DFT results

Pd8ON15 [P1, No. 1], middle pair
functional: GAM
remark: doubtful: it includes the strain energy of another functional's geometry
E(pair) − E(isolated defects): -0.197 eV

In3TiGa5Sb9 [P1], close pair
functional: PBE0
remark: doubtful: it includes the strain energy of another functional's geometry
E(pair) − E(isolated defects): -0.020 eV

Hf2Pd2Te7Cl [P-3m1, No. 164], middle pair
functional: r2SCAN+rVV10+SOC
remark: doubtful: it includes the strain energy of another functional's geometry
E(pair) − E(isolated defects): 0.954 eV

Mg4Sc4Sn4PN11 [P1, No. 1], close pair
functional: r2SCAN
remark: doubtful: the reference from which the result counts may be unsound
E(pair) − E(isolated defects): 0.117 eV

K9Ba9Sb8Te [R3m], far pair
functional: r2SCAN+rVV10
E(pair) − E(isolated defects): 0.137 eV

Pb6SnPTe6 [P1, No. 1], close pair
functional: r2SCAN+rVV10
remark: doubtful: it includes the strain energy of another functional's geometry
E(pair) − E(isolated defects): 0.151 eV

Nb5AsTe2 [Cm, No. 8], close pair
functional: r2SCAN+SOC
remark: doubtful: it includes the strain energy of another functional's geometry
E(pair) − E(isolated defects): -0.167 eV

Mg11ScB4N12 [Cmmm, No. 65], middle pair
functional: r2SCAN+rVV10
remark: doubtful
E(pair) − E(isolated defects): 0.335 eV

Nb12Al13Co [P1, No. 1], middle pair
functional: HSEsol
remark: doubtful: it includes the strain energy of another functional's geometry
E(pair) − E(isolated defects): 0.394 eV

Rh6Bi3Te8Se [P1, No. 1], close pair
functional: r2SCAN+SOC
remark: doubtful: it includes the strain energy of another functional's geometry
E(pair) − E(isolated defects): 0.030 eV

Hg2B23P10As10Sb5 [P1, No. 1], middle pair
functional: CHGNet 0.3.0 (machine-learned potential)
remark: doubtful: the cells may differ in a second way, such as a distortion that only some of them made, so their differences needn't come from the stated change
E(pair) − E(isolated defects): -0.083 eV

Mg7PdC4 [Immm, No. 71], close pair
functional: LDA
remark: doubtful: it includes the strain energy of another functional's geometry
E(pair) − E(isolated defects): -0.387 eV